{"compound": "Al2AsP", "space_group": "P-4m2", "method": "PET-OMAD-S+D3(BJ) (machine-learned potential)", "volume per atom [Å³/atom]": 21}
{"compound": "CsBSe3", "space_group": "P21/c", "system": "(001) surface, 5.9 Å film", "method": "GGA-PBEsol", "surface energy per unit area [J m⁻²]": 0.2}